Computed values

crystal; case; method; remark; core-level Ge 3d5/2 binding energy (from the vacuum level of the adsorbate-free surface, calibrated to one measured line) [eV]; core-level Ge 3d5/2 binding-energy shift (relative to the substrate's own line) [eV]
Ge(100)-(2×1), with one OH and one H on each dimer, and every OH on the same side of the row; "surface Ge atom (bonded to H and 2 Ge, and to O of the adsorbate; 1.5 Å below the adsorbate-free surface's top heavy atom) beside reacted N2O (split into N2 (with no bond to the surface) and O (on Ge)), coverage 0.78 per nm²"; HSE06 ΔSCF on r2SCAN+rVV10 geometries; "a 3p hole stands in for the 3d one; other products may be lower"; 34.62; 0.67